Formula	Symmetry	System	Theory	Remark	Result
(112̄0) BaSrNF surface	R3m	d_slab = 7.7 Å	SevenNet-l3i5 (machine-learned potential)	-	surface energy γ 0.56 J/m²
(100) ZrTiGe₂Si₂ surface	C2	d_slab = 8.7 Å	DFT (r2SCAN)	doubtful: it includes the strain energy of another functional's geometry	surface energy γ 1.49 J/m²
Ta₂N	P3̄m1	point defect Se_{N}, site fraction 1/9	DFT-PBEsol	-	a-axis length 3.125 Å; cell length c 4.887 Å; average nearest-neighbor distance at the 6-coordinate dopant site 2.403 Å; relative change in mean atomic volume 4.595 %
Ti₃Zn₃N	Fd3̄m	point defect C_{N}, site fraction 1/4	DFT (r2SCAN)	-	density of electronic states g(E) within roughly 0.4 eV on either side of the Fermi level 0.670 states/eV per atom